DFT results

Within GGA-PBEsol, magnesium telluride (P42/mnm, #136) (remark: without LO-TO splitting) is found to have a highest optical phonon frequency at Γ of 273 cm^-1.

In3GaAs2Sb2 (C2/m, #12) was studied in r²SCAN, where its density of states within about 0.2 eV of the Fermi energy equals 0.486 states/eV per atom.